Within PBE+D3(BJ), CsKBi₂O₆ (space group Fm3̄m, no. 225) is found to have a mean atomic volume of 16.7 A^3/atom.
In experiments on GeTe (R3m), the optical gap is 0.8 eV (crystalline, approximate absorption edge, probably Burstein-shifted above the true gap). alpha-germanium telluride (space group R3m, no. 160) was studied in HSE06@PBE, where its computed energy band gap equals 0.61 eV.
The (001) surface of karrooite (MgTi2O5) (space group Cmcm) (15.2 Å film) was studied in PBE, where its ionization potential equals 6.12 eV.
A neutral ruthenium antisite on the copper site (next to 8 Al, 3 Cu and 3 Ru) in RuCuAl₂ (space group Cmmm, no. 65) (32-atom supercell, referenced to the pure elements) was studied in PBEsol, where its energy of formation equals -0.79 eV.
the anatase hafnia(110) surface (slab thickness = 5.7 Å) was studied in HSE06@PBE, where its ionization potential equals 8.00 eV.
Germanium at the silicon position (site 3 of 5) in PbSi₅C₆ (space group Cm, no. 8) (1 out of 10) was studied in LDA, where its computed widest band gap in the vicinity of the Fermi level equals 0.746 eV and its computed gap between the highest occupied and lowest unoccupied levels equals 0.746 eV.
the RuCuAl₄(100) surface (space group I422, no. 97) (slab thickness = 11.9 Å) was studied in vdW-DF-C09, where its D(E) averaged from about 0.2 eV below to about 0.2 eV above EF equals 0.506 states/eV per atom.
Within PBEsol, SnSi₄C₂Ge₃ (space group Cm, no. 8) is found to have a D(E) averaged from about 0.2 eV below to about 0.2 eV above EF of 0.074 states/eV per atom.